Within PBEsol, neutral tellurium on the sodium site (Te_Na) in NaRb₅O₂Te (P4/mmm) (pure-element reservoirs, 36-atom supercell) is found to have a formation energy of -0.40 eV.

I substituting for S (site 2 of 2) in Y4CSeS2 (P2/m) (1 in 8) was studied in r2SCAN, where its electronic DOS in a window of about ±0.4 eV centered on the Fermi energy equals 0.290 states/eV per atom.

Within EV93, CdI2-type hafnium diselenide is found to have a computed maximum bandgap in the neighbourhood of the Fermi energy of 0.772 eV and a computed HOMO-LUMO energy gap ΔE_HL of 0.772 eV. Experiment gives it a band gap of 1.1 eV.

Al₄PtPd₅Ca₂ (Cmmm) was studied in PBEsol, where its θ_D^el equals 375.4 K.

The (110) surface plane of Mn₃MoTi₂ (P4/mmm) (film thickness 8.3 Å) was studied in WC, where its electronic DOS in a window of about ±0.2 eV centered on the Fermi energy equals 0.965 states/eV per atom, its spin polarization around the Fermi energy equals -25.91 % and its maximum local spin moment equals 1.969 μ_B.

Within PBEsol, Ga₆Cu₂As₃PTe₄ (Fmm2) is found to have an E_mix (ref. CuGa₃As₂Te₂ and CuGa₃P₂Te₂, both P4̄m2) of 0.835 meV per atom.

Within HSE06, MoTa (Pmmm) is found to have an electronic DOS in a window of about ±0.2 eV centered on the Fermi energy of 0.544 states/eV per atom.

The (112̄0) surface plane of PdLiRbF₆ (P312) (film thickness 5.2 Å) was studied in r2SCAN, where its IP equals 8.15 eV.